Simulation summary

* amorphous indium gallium zinc oxide with an atomic ratio of In:Ga:Zn = 2:3:1, O atom (bonded to 1 In and 2 Ga; 3.31 Å from the defect) at interstitial H (charge -1; as a hydroxyl; nearest metals In at 2.3 Å, Ga at 2.5 Å, Ga at 2.6 Å, Ga at 2.7 Å and Zn at 3.0 Å): r2SCAN (remark: such values missed their lab check; a learned potential made the glass; metals trap two of the electrons, and in HSE06 such forms are almost never as stable as charge +1; includes a lasting rearrangement of the glass) nuclear quadrupole coupling constant C_Q of ¹⁷O 5.79 MHz, quadrupole asymmetry parameter η 0.40
* polar orthorhombic (Pca21) ZrO2 with Nd on 6.25% of the cation sites and compensating vacancies on 1.56% of the O sites, (111) film at +2% biaxial strain, one quasi-random Zr30Nd2O63 cell, single domain, axis 1 the long one and 3 along the polarization as counted from fluorite: r2SCAN (remark: not checked against measurements) stiffness tensor element c11 234 GPa, stiffness tensor element c22 335 GPa, stiffness tensor element c33 341 GPa, stiffness tensor element c23 100 GPa, stiffness tensor element c13 60 GPa, stiffness tensor element c12 77 GPa
* Si(110) with adsorbed H covering the rest of the surface, band of the bend of SiH bonded to Ge and two Si (2 modes per cell) at the reacting site after the step B2H6(g) → BH3* + BH3(g) (at two bonded surface atoms (bare Ge and bare Ge)), 1.3 nm² surface cell: PBEsol (remark: not checked against measurements; the product may have lower forms; rough, from few k-points) per-cell infrared absorption intensity summed over x and y in the surface plane 580 km/mol
* the gas-phase reaction TiCl4 + NH3 → TiCl3(NH2) + HCl: PBE0-D3(BJ) (remark: not checked against measurements) reaction entropy change at 298 K, 1 bar 22 J/(mol K)